Calculated properties

Task: estimate the TASK result for a Mo vacancy (V_Mo) close to the interface between amorphous SiO2 and the underlying monolayer MoS2 (3.1 Å into the monolayer MoS2 from interface 2, at a site bonded to 6 S) (remark: one site in one model; includes a wider rearrangement of the stack; the carrier is trapped on other atoms nearby; not converged with the cell's size; the same calculation in HSE06 missed its lab check).
Answer: energy separation from the monolayer MoS2 VBM up to the (0/-1) transition level 0.84 eV